Calculated properties

orthorhombic BaSr2O3 (Immm, orthorhombic) by AM05 (remark: doubtful) => hole conductivity effective mass (directional harmonic mean) 0.894 m0
orthorhombic ScInN2 (Pmmn, orthorhombic) by mBJ => hole conductivity effective mass (directional harmonic mean) 0.658 m0
monoclinic MgHgZnSSe2 (Cc, monoclinic) by r2SCAN+D4 (remark: doubtful) => hole conductivity effective mass (directional harmonic mean) 0.366 m0
rhombohedral Cd5S2Se2Te (R3m, rhombohedral) by r2SCAN+D3(BJ) => hole conductivity effective mass (directional harmonic mean) 0.293 m0
cubic Pb2AlNbO6 (Fm-3m, cubic) by PBEsol => hole conductivity effective mass (directional harmonic mean) 0.424 m0, GH 95.47 GPa, VRH Young's modulus 244.4 GPa, c11 291.8 GPa, c12 131.8 GPa, c44 107.5 GPa
Ba2HfZrSi2O10 (P-1) by r²SCAN (remark: doubtful) => hole conductivity effective mass (directional harmonic mean) 2.419 m0
tetragonal Cs3KS2 (P-4m2, tetragonal) by PBEsol => hole conductivity effective mass (directional harmonic mean) 1.917 m0, GH 5.86 GPa, VRH Young's modulus 15.71 GPa, c11 24.16 GPa, c12 15.10 GPa
cubic Sr2TlTaO6 (Fm-3m, cubic) by r2SCAN-L (remark: doubtful) => hole conductivity effective mass (directional harmonic mean) 0.640 m0
monoclinic MgSbS2I (C2/m, monoclinic) by LDA => hole conductivity effective mass (directional harmonic mean) 0.548 m0
monoclinic Y4N2O3 (C2/m, monoclinic) by r²SCAN (remark: doubtful) => hole conductivity effective mass (directional harmonic mean) 1.862 m0
rhombohedral Mg2CdZnSe4 (R3m, rhombohedral) by PBEsol (remark: doubtful: the gap is so narrow that the bands may be inverted) => hole conductivity effective mass (directional harmonic mean) 0.545 m0
monoclinic BaCaGeS4 (P2_1/m, monoclinic) by AM05 => hole conductivity effective mass (directional harmonic mean) 0.776 m0
Cu3In2AlO6 (C2/m) by HSE06 (remark: doubtful) => hole conductivity effective mass (directional harmonic mean) 4.126 m0
AgBiF4 (P4/mmm) by r²SCAN (remark: doubtful) => hole conductivity effective mass (directional harmonic mean) 5.490 m0
GaAl4P4As (R3m) by r²SCAN => hole conductivity effective mass (directional harmonic mean) 0.354 m0
KAlC2O6 (R-3) by LDA (remark: doubtful) => hole conductivity effective mass (directional harmonic mean) 3.523 m0
rhombohedral In3GaAlN5 (R3m, rhombohedral) by r2SCAN+rVV10 => hole conductivity effective mass (directional harmonic mean) 0.240 m0
tetragonal Au2AlGaS4 (I-4, tetragonal) by r2SCAN+D4 => hole conductivity effective mass (directional harmonic mean) 0.474 m0
trigonal NaLiTa2S4 (P-3m1, trigonal) by LDA+SOC => hole conductivity effective mass (directional harmonic mean) 0.585 m0, GH 63.97 GPa, VRH Young's modulus 156.8 GPa, c11 211.3 GPa, c12 55.43 GPa
VPtAl (F-43m) by r²SCAN (remark: doubtful: the gap is so narrow that the bands may be inverted) => hole conductivity effective mass (directional harmonic mean) 0.350 m0
rhombohedral CaNaSCl (R3m, rhombohedral) by r2SCAN+rVV10 (remark: doubtful) => hole conductivity effective mass (directional harmonic mean) 1.299 m0
tetragonal AuPO4 (I-4, tetragonal) by mBJ (remark: doubtful) => hole conductivity effective mass (directional harmonic mean) 3.923 m0
orthorhombic Ba3Zn2O5 (Immm, orthorhombic) by r²SCAN (remark: doubtful) => hole conductivity effective mass (directional harmonic mean) 1.804 m0
monoclinic Ba2SmZrO6 (C2/m, monoclinic) by HSE06 (remark: doubtful) => hole conductivity effective mass (directional harmonic mean) 5.871 m0
Ag5ScF8 (C2/m) by LDA (remark: doubtful) => hole conductivity effective mass (directional harmonic mean) 2.914 m0
monoclinic TlRbBi2S4 (C2, monoclinic) by TASK => hole conductivity effective mass (directional harmonic mean) 0.700 m0
RbIF6 (R-3) by r2SCAN+D3(BJ)-ATM (remark: doubtful) => hole conductivity effective mass (directional harmonic mean) 6.090 m0
monoclinic Rb2PdSeS (C2/m, monoclinic) by SCAN+rVV10 (remark: doubtful) => hole conductivity effective mass (directional harmonic mean) 1.627 m0
tetragonal HfSi3C4 (P-4m2, tetragonal) by TASK (remark: doubtful) => hole conductivity effective mass (directional harmonic mean) 0.669 m0
Co4S3OCl4 (P3m1) by BEEF-vdW (remark: doubtful) => hole conductivity effective mass (directional harmonic mean) 3.806 m0
rhombohedral Be2CdZn2Te5 (R3m, rhombohedral) by r²SCAN => hole conductivity effective mass (directional harmonic mean) 0.375 m0
rhombohedral BaPb2I6 (R-3m, rhombohedral) by optB88-vdW (remark: doubtful) => hole conductivity effective mass (directional harmonic mean) 1.240 m0